Compound; Space group; Case; Theory; Remark; Result
hydroxylated α-Al₂O₃(0001) surface (15.3 bridging OH nm⁻²); -; reaction O-H* + Zr(NEtMe)4 → O-Zr(NEtMe)3* + HNEtMe (first ligand exchange), 1.37 nm² simulation cell; rev-vdW-DF2//r2SCAN+rVV10; "not checked against measurements; other bonds change too"; reaction energy (from the separated reactants to the separated products) -1.57 eV
4H-SiC; -; phosphorus dopant on a silicon site adjacent to an oxygen dopant on a carbon site (P_Si–O_C), 4H polytype, charge +2, spin 1/2, on the hexagonal site of C and the quasi-cubic site of Si, about Cs symmetry, nucleus: C with 4 Si at 1.88 to 1.89 Å, 4.58 Å from the atom with the most spin; r2SCAN on HSE06 geometries; in a test radical the isotropic part was over 25% off the all-electron value; "isotropic ¹³C hyperfine coupling a 13.6 MHz; axial ¹³C hyperfine coupling b (A∥ = a + 2b) 2.21 MHz"
bare Pt(111); -; reaction Mo(CO)6 → Mo(CO)5* + CO*, 1.07 nm² cell; r2SCAN+rVV10; "not checked against measurements; its electronic state is in doubt"; reaction energy (from the separated reactants to the adsorbed products, with the surface annealed) -3.94 eV
H₂SO₅-induced Ge–Ge bond oxidation in a GeH₂(GeH₃)-GeH₃ cluster modeling elemental Ge under aqueous conditions; -; 3 extra waters included explicitly, relative to the preassociated etchant at 1 M, single-step oxidation path; ωB97M-V/SMD//B3LYP-D4; this method missed its lab check; "Gibbs energy of the reactant complex relative to the separated reactants (25 °C) 26.2 kJ/mol; Gibbs energy of the product complex relative to the separated reactants (25 °C) -353.3 kJ/mol"
monoclinic HfO₂; P2₁/c; barium dopant on a hafnium site (Ba_Hf), μ_tot(q = -1) = 1 μB, μ_tot(q = -2) = 0 μB; HISS; "one charge is never the lowest (negative U); the host also self-traps holes; from an extrapolated curve; such barriers missed their lab check, and real ones can be far lower"; classical capture barrier from the configuration-coordinate curves (hole capture at charge -2) 0.10 eV
m-ZrO₂ (1̄11) slab in vacuum (P21/c, 6 cation layers); -; bare, doped with 1 Ti for Zr per 44 Å² cell, dopants in the middle layers; r2SCAN on r2SCAN+rVV10 geometries; not checked against measurements; "solution energy (taking up rutile TiO2 and giving off monoclinic ZrO2) 0.387 eV per Ti; magnitude of the change on doping in the vacuum-level step 0.08 eV"
Si₀.₅Ge₀.₅(100)-2×1 with 1 ML of H (one on every dimer atom); -; "O atom (in C2H5O2; bonded to C, and to Si of the surface) of reacted acetic acid (turned into C2H5O2 (with H from the slab, on Si)), adsorbed at an areal density of 0.82/nm²"; HSE06 ΔSCF on r2SCAN+rVV10 geometries; "one random arrangement of the alloy; other products may be lower"; core-level O 1s binding energy (from the vacuum level of the adsorbate-free surface, calibrated to one measured line) 536.36 eV
the reaction CH2CHC* → CHCHC* + H* on Mo/Si-terminated tetragonal MoSi2(110); -; -; harmonic transition-state theory on optB88-vdW//rev-vdW-DF2; the same calculation in rev-vdW-DF2 missed its lab check on barriers; "log10 of the forward rate constant in s⁻¹ (200 °C) 2.3; log10 of the forward rate constant in s⁻¹ (300 °C) 4.1; log10 of the forward rate constant in s⁻¹ (400 °C) 5.4; log10 of the backward rate constant in s⁻¹ (300 °C, per site at unit coverages) 3.6"